Task: estimate the r²SCAN result for an In atom (bonded to 5 O at 2.09 to 2.24 Å) in amorphous InGaZnO4 cooled from the melt at 270 K/ps (pristine structure from quench run 3) (remark: such values missed their lab check, which had only other elements; a learned potential made the glass).
Answer: QCC C_Q for In-115 295 MHz and η (EFG) 0.80